DFT results

- magnesium lanthanum palladium germanide MgLaPd2Ge2 (P-3m1), (10-10)-oriented surface, 3.7 Å film: v2-sregTM average DOS within approximately ±0.2 eV of the Fermi level 0.646 states/eV per atom
- intermetallic TiV5(1 0 0) surface (Cmmm), 6.4 Å film: DFT-r2SCAN electron work function 4.9 eV
- intermetallic Y3Pt2Ni(1 0 0) surface (P21/m), 10.9 Å film: DFT-HSE06 average DOS within approximately ±0.2 eV of the Fermi level 0.547 states/eV per atom
- Ti4ZnGeC2(11-20) surface (P-6m2), 7.6 Å film: DFT-PBEsol electron work function 3.4 eV
- intermetallic MgScNi4 (F-43m): revTPSS average DOS within approximately ±0.4 eV of the Fermi level 0.820 states/eV per atom
- Cu2GeSSe2 (Cmc21), (100) surface, 17.3 Å film: DFT-HSE06 calculated minimum direct band gap 1.364 eV
- intermetallic V4Ni5 (I4/mmm), point defect Co_Ni (next to 8 Ni and 4 V), 1 in 15: DFT-HSE06 average DOS within approximately ±0.4 eV of the Fermi level 0.746 states/eV per atom
- wurtsalt ZnZrN2 (P3m1): PET-MAD-S 1.6 (machine-learned potential) volume 12 Å³ per atom
- GeSi2 (P21/m): DFT-HSE06 calculated energy gap 1.0 eV
- intermetallic MgLa3Bi5 (P63/mcm), point defect Cd_Bi (8-fold site), 1 in 20: r2SCAN+rVV10 substitutional energy 0.5 eV
- Al5AsSb4 (I-4), neutral Al vacancy (next to 4 Sb), 40-atom cell: DFT-PBEsol (remark: doubtful: the moment doesn't fit the electron count, so bands are partly filled on this k-mesh) total magnetization of the cell 0.712 Bohr magnetons, maximum atom-resolved spin moment 0.054 Bohr magnetons
- gold copper germanide Au3Cu2Ge (P4/mmm), (1 1 0)-oriented surface, 4.4 Å film: DFT-HSE06 (remark: doubtful) average DOS within approximately ±0.2 eV of the Fermi level 0.239 states/eV per atom
- AgIn5S4Se4 (P-42m), point defect As_Se, 1 in 8: DFT (LDA) (remark: doubtful: it includes the strain energy of another functional's geometry) substitutional energy 1.2 eV
- LiCuAlGaSe4 (I-4): PBEsol+U effective mass of electrons 0.16 m_0
- VS2N3Br2 (P-1), neutral S-on-N antisite (site 2 of 3), 32-atom cell: HSE06+D3(BJ) total magnetization of the cell 1 Bohr magnetons
- Au5Sn (R32): optB86b-vdW average DOS within approximately ±0.4 eV of the Fermi level 0.269 states/eV per atom
- intermetallic HfZrSn(1 0 0) surface (Pnma), 11.7 Å film: DFT-r2SCAN average nearest-neighbor distance ⟨dNN⟩ 2.961 Å, height difference between the highest and lowest nuclei in the film 10.34 Å, minimum interatomic distance 2.897 Å
- intermetallic NbPdCu4 (F-43m), neutral point defect Cu_Pd, 24-atom cell: DFT-r2SCAN average displacement of first-nearest-neighbor atoms away from the defect site -0.006 Å, displacement d_max of the most displaced host atom 0.029 Å
- LuAuIn (P31m): DFT-HSE06 average DOS within approximately ±0.4 eV of the Fermi level 0.253 states/eV per atom
- ruthenium aluminum silicide RuAl6Si2 (P-62m), (10-10)-oriented surface, 11.7 Å film: HISS (remark: doubtful: it includes the strain energy of another functional's geometry) E_surf 0.8 J/m^2
- Fe4Ni (R-3m), (10-11) surface, 8.4 Å film: SOGGA (remark: doubtful: it includes the strain energy of another functional's geometry) E_surf 2.8 J/m^2
- EuGe2-type BaSi2: DFT-r2SCAN average DOS within approximately ±0.4 eV of the Fermi level 0.291 states/eV per atom
- intermetallic V7Sn (I4/mmm), point defect Nb_V (8-fold site), 1 in 28: SCAN+rVV10 average DOS within approximately ±0.4 eV of the Fermi level 1.114 states/eV per atom
- indium gallium phosphide In7GaP8 (Cm), point defect Ge_P (site 5 of 8), 1 in 16: DFT-r2SCAN a-axis length 27.29 Å, unit-cell parameter b 4.114 Å, c 7.219 Å, average nearest-neighbor distance at the 4-coordinate dopant site 2.571 Å, per-atom volume change ΔV/V0 0.729 %